| Crystal | Space group | Case | Theory | Remark | Result | experimental value |
|---|---|---|---|---|---|---|
| Cu4NiAl3S8 | P-4 | - | r²SCAN | the magnetic order is undecided | magnetic moment 0.00 μ_B/atom | - |
| orthorhombic Bi2BeV2O9 | Cmc2_1 | - | r2SCAN+rVV10 | - | magnetic moment 0.00 μ_B/atom | - |
| rhombohedral La3Cu3P4 | R-3m | - | r²SCAN | - | V/N 20.6 Å³/atom | - |
| orthorhombic Ca5Pb2O8 | Immm | - | HSE06 | - | calculated bandgap energy 2.29 eV | - |
| orthorhombic Bi(TeO3)Cl | Pnma | - | r2SCAN+D4 | - | magnetic moment 0.00 μ_B/atom | - |
| hexagonal V5Ge3 | P6_3/mcm | - | r²SCAN | - | enthalpy of formation -0.38 eV per atom | V5Ge3 (tetragonal, I4/mcm): formation enthalpy = -331.8 kJ/mol (298 K) |
| tetragonal Tm2O2Te | I4/mmm | hydrogen interstitial (H_i) | r2SCAN, against HSE06's band edges | 4f levels left out | position of the defect's donor level below E_CBM 1.07 eV; acceptor transition level relative to the valence band maximum 0.31 eV; depth of the deepest CTL from the closest band edge 0.31 eV | - |
| hexagonal YPtPb | P-62m | - | PBEsol | - | shear modulus 38 GPa; Young modulus 101 GPa | - |